Computed values

| compound | symmetry | system | functional | remark | result |
|---|---|---|---|---|---|
| OZn | - | F–Ag defect pair (F_O–Ag_Zn), charge +1, spin 1/2, about Cs symmetry, nucleus: O with 4 Zn at 1.94 to 2.04 Å, 3.04 Å from the atom with the most spin | HSE06 hybrid DFT | - | N_p↑ − N_p↓ in the atom's PAW sphere 0.011 electrons |
| theta-Al2O3 | - | Zn_i migration, path: the lowest for long-range travel along one line, charge +2 | HSE06 hybrid DFT | not checked against measurements | migration barrier E_m 1.00 eV; migration volume (positive if pressure raises the barrier) -1.1 Å^3; slope of migration energy vs. tensile biaxial strain in the (001) plane -174 meV/%; slope of the hopping barrier versus tensile strain for uniaxial loading along [100] -28 meV/% |
| Co(Me-amd)2 adsorbed on Al/Co-terminated CoAl(110) | - | Me-amd: N,N'-dimethylacetamidinate | detailed balance with unit sticking on optB88-vdW//rev-vdW-DF2 | the same calculation in rev-vdW-DF2 missed its lab check on binding energies | log10(k_des/s⁻¹) at 400 °C -2.2 |
| InP | - | P–Mg defect pair (P_In–Mg_In), charge 0, spin 1/2, about C1 symmetry, nucleus: Mg with 4 P at 2.50 to 2.64 Å, part of the defect, 4.78 Å from the atom with the most spin | HSE06 hybrid DFT | the isotropic part lacks core polarization | isotropic hyperfine constant a(²⁵Mg) 0.33 MHz; ²⁵Mg axial hyperfine parameter b (A∥ = a + 2b) -0.03 MHz |
| amorphous InGaZnO_x (In/Ga/Zn molar ratio 1/2/1) | - | O atom (bonded to 2 Ga and 2 Zn; 2.77 Å from the defect) at an O vacancy (charge 0; the missing O was bonded to 2 Ga and 1 Zn; nearest metals Ga at 1.6 Å, Ga at 1.9 Å, Zn at 2.6 Å, Ga at 3.0 Å and Ga at 3.1 Å) | HSE06 on r2SCAN geometries | such values missed their lab check; a learned potential made the glass | electric quadrupole coupling constant C_Q of the O-17 nucleus 1.86 MHz |
| Ta(NH2)2I3 + NH3 → Ta(NH2)3I2 + HI protolysis transition state in the gas phase | - | reaction path with spin multiplicity 1 | ωB97X-D3(BJ) | - | magnitude of the imaginary vibrational frequency 403 1/cm; net Hirshfeld charge on the first reactant moiety -0.02 e |
| elementary step AlH(CH3)2* → Al(CH3)2* + H* on RuAl(100) (Al termination) with PF3 pre-adsorbed at 1.9 per nm² | - | cell cross-section 1.07 nm^2 | harmonic transition-state theory on rev-vdW-DF2 | this method missed its lab check on clean surfaces' barriers | log10 of the reverse rate coefficient in s⁻¹ per surface site at 300 °C, for unit coverages of the reacting species 9.1; decadic logarithm of the reactive sticking coefficient at 300 °C in the absence of blocking by the layer 0.0 |
| amorphous Ga-Zn oxide (Ga:Zn = 1:2) | - | O atom (bonded to 1 Ga and 2 Zn; 3.31 Å from the defect) at an O vacancy holding one H (charge -1; as H on metal; the missing O was bonded to 1 Ga and 3 Zn; nearest metals Zn at 1.8 Å, Zn at 1.9 Å, Zn at 1.9 Å, Ga at 2.3 Å and Zn at 3.2 Å) | HSE06 on r2SCAN geometries | such values missed their lab check; a learned potential made the glass; metals trap two of the electrons, and in HSE06 such forms are almost never as stable as charge +1 | electric quadrupole coupling constant C_Q of the O-17 nucleus -3.75 MHz |
| α-quartz GeO2 | P3121 | H–N defect pair (H_i–N_O), C1 geometry, q = +1 | RPBE at r2SCAN's lattice | - | H···O distance from the defect H atom to the nearest acceptor it points toward 2.14 angstrom; d(N–H) at the defect 1.038 angstrom |
| Si(100)-(2×1), with one H on each dimer atom | - | etch step (*Si)2(*SiH)SiH + OH(g) → (*Si)2(*SiH)Si• + H2O(g) (OH• taking H), 1.18 nm² cell | r2SCAN+rVV10 | this method missed its lab check on barriers; no saddle was found; semilocal DFT tends to lower or remove radicals' barriers | activation energy relative to the start of the reaction path 0.00 eV; overall E_a (max. rise from any state to a later one, incl. desorption) 0.26 eV |
| thermal ALD of MoSi2 on Si-terminated tetragonal MoSi2(112) from MoH2Cp2, then SiH4 | - | doses: 10 Pa for 2 s then 100 Pa for 10 s, with 5 s purges | a mean-field microkinetic model on optB88-vdW//rev-vdW-DF2 (worse than guessing on published processes) | this model missed its lab check; growth from the precursor alone may be false; the model has no sink for the precursor's carbon, so any that stays limits growth; saturation is unsure, as dense layers rebuild the surface; no growth of MoSi2, with solid SiC favoured; that may be false, as this functional puts deposition too far uphill | net number of Mo atoms deposited per unit area per cycle at 300 °C 0.00 atoms/nm²; net number of Si atoms deposited per unit area per cycle at 300 °C 0.00 atoms/nm² |
| reaction SiH3CH3* → SiH2CH3* + H* on Si-terminated CoSi2(111) precovered with 2.7 Me-amd per nm² | - | 1.49 nm² cell, Me-amd: N,N'-dimethylacetamidinate | r2SCAN+rVV10//rev-vdW-DF2 | the same calculation in rev-vdW-DF2 missed its lab check on clean surfaces' barriers; the layer has a lower arrangement that the search missed; counts from the reactant's rearranged layer; the top may be too high, as its layer is in a higher form than the reactant's | TS energy vs. gas-phase reactant 0.14 eV |
| monoclinic HfO2 | P21/c | F on O's site next to Lu on Hf's site, charge +1, spin 1/2, on the O site with 3 Hf at a mean 2.08 Å, about C1 symmetry, nucleus: O with 3 Hf at 2.04 to 2.16 Å, 2.83 Å from the atom with the most spin | HSE06 hybrid DFT | - | isotropic part of the ¹⁷O hyperfine tensor -5.85 MHz; A_dip(¹⁷O) (A∥ = A_iso + 2A_dip) -6.49 MHz; ¹⁷O nuclear quadrupole coupling e²Qq/h -1.06 MHz; EFG asymmetry parameter η 0.86; ∫(ρ↑ − ρ↓) dV over the atom's Voronoi cell 0.036 electrons; spin-up minus spin-down s occupation in the atom's PAW sphere 0.001 electrons |
| the reaction Ru(acac)* → Ru(CH3C(O)CHC(CH2)O)* + H* on Ru(10-11) | - | acac: acetylacetonate | harmonic transition-state theory on optB88-vdW//rev-vdW-DF2 | the same calculation in rev-vdW-DF2 missed its lab check on barriers | log10 of the reverse rate coefficient in s⁻¹ per surface site at 300 °C, for unit coverages of the reacting species 7.1 |
| interstitial H in amorphous In-Ga-Mg oxide (In:Ga:Mg = 1:1:1) | - | mean over sites | HSE06 hybrid DFT | a learned potential made the glass; not checked against measurements; in r2SCAN it would probably ionise first at some sites | E_a,min of a single metal-to-metal H hop, q = -1 0.87 eV |
| monoclinic P21/c HfO2 co-doped with Y (9.38%) and V (9.38%) on the cation sublattice | - | fully relaxed, single Hf26Y3V3O64 SQS | DFT-LDA | not checked against measurements | ε_∞ (mean) 5.42 |
| Si2Ti | Fddd | vacancy-assisted Bi migration, substitutional on the Si site, paired with V_Si, lattice parameters a < b < c | r2SCAN meta-GGA | not checked against measurements; activation energies built on it missed their lab check | migration barrier within the (001) plane 1.21 eV; E_m (3D), upper bound 1.22 eV; energy of the highest solute–vacancy exchange transition state above the lowest-energy solute–vacancy pair 0.76 eV |
| H_i near the a-HfO2/1L-WS2 interface | - | interface 2, 0.4 Å deep in monolayer WS2, binds 1 O when in charge state +1 and 1 Hf when in charge state -1 | HISS | one site in one model; a metastable level in HSE06; the same calculation in HSE06 missed its lab check | energy separation from the monolayer WS2 VBM up to the (0/-1) transition level 1.52 eV |
| AlMe2(OiPr) adsorbed on GaN(0001), with OH on three in four of the top Ga atoms and H2O on the rest | - | coverage 0.95 per nm², intact | r2SCAN+rVV10 | the slab has an unscreened polarization field; the surface is metastable, as it has a lower form; at best metastable, as a reacted form is lower in r2SCAN+rVV10 | net atoms-in-molecules (Bader) charge on the adsorbate 0.17 e; vacuum energy level shift on adsorption -0.14 eV |
| hydroxylated α-cristobalite SiO2(101) (single silanols, 4.9 OH/nm²) | - | C atom (in C12H14O3Y; bonded to H, O and 2 C) of the adsorbed product of the step O-Y(MeCp)2* + O3 → O-Y(MeCp)(MeCpO3)* (earlier: Y(MeCp)3 binds at O-H and loses MeCp as MeCpH), θ = 0.61 nm⁻² | r2SCAN ΔSCF on r2SCAN+rVV10 geometries | not checked against measurements; the product may have lower forms | core-level C 1s binding-energy shift (relative to C bonded to H, 2 C and Y in gaseous Y(MeCp)3, C-C 1.41 Å, C-Y 2.72 Å) 2.35 eV; initial-state part of the C 1s shift (relative to C bonded to H, 2 C and Y in gaseous Y(MeCp)3, C-C 1.41 Å, C-Y 2.72 Å) 2.52 eV; final-state (screening) part of the C 1s shift (relative to C bonded to H, 2 C and Y in gaseous Y(MeCp)3, C-C 1.41 Å, C-Y 2.72 Å) -0.17 eV |
| zinc-blende ZnSe | F-43m | vacancy of Se, in its lowest form at each charge | r2SCAN meta-GGA | not checked against measurements | relaxation volume in charge state 0 -25.0 Å^3; biaxial strain coefficient of the formation energy, (001) plane, tensile strain positive, charge state q = 0 84 meV/%; minimum ∂E_form/∂ε over orientations, uniaxial tension along [110] with lateral relaxation, charge state 0 16 meV/%; highest slope of formation energy vs. tensile strain among defect orientations, uniaxial stress along [110], charge 0 69 meV/% |
| layered hexagonal phase of Al0.75Sc0.25N containing calcium at 8.33% and zirconium at 8.33% of the cation sites, constrained to stay flat | - | fully relaxed, single Al28Sc12Zr4Ca4N48 SQS | DFT (PBEsol) | not checked against measurements | lattice constant a 3.496 angstrom; unit-cell parameter c 4.360 angstrom |
| P on Cl's site in free-standing monolayer ZrNCl (β) | - | - | r2SCAN+rVV10 | such values missed their lab check | charge-state transition level (2+/+) referenced to the VBM -0.06 eV; charge-state transition level (2+/+) under the CBM 2.25 eV; ε(+2/+1) vs. vacuum -7.00 eV; charge-state transition level (+/0) referenced to the VBM 1.09 eV; charge-state transition level (+/0) under the CBM 1.10 eV; ε(+1/0) vs. vacuum -5.86 eV |
| Zn_1 on monolayer WS2 | - | no chemical reaction with the support | DFT (PBEsol) | the same calculation in r2SCAN+rVV10 missed its lab check | −E_ads, relative to the free atom (positive for stable adsorption) 0.12 eV |